Calculated properties

We ran r²SCAN+rVV10 on a surface Si atom (bonded to 4 Ni and Si, and to W of the adsorbate; 0.1 Å above the adsorbate-free surface's top heavy atom) beside reacted WCl6 (split into Cl4W (on Ni and Si) and 2 × Cl (on Si)) on NiSi(010) (clean surface, Pnma indexing, b = shortest axis) (adsorbate coverage of 0.89 per nm²) (remark: the thin slab distorts; the surface is metastable, as it has a lower form; other products may be lower) and found that its shortest bond length Si-Ni is 2.35 Å, its longest bond length Si-Ni is 2.43 Å, its bond length Si-Si is 2.52 Å and its bond length Si-W (to the adsorbate) is 2.42 Å.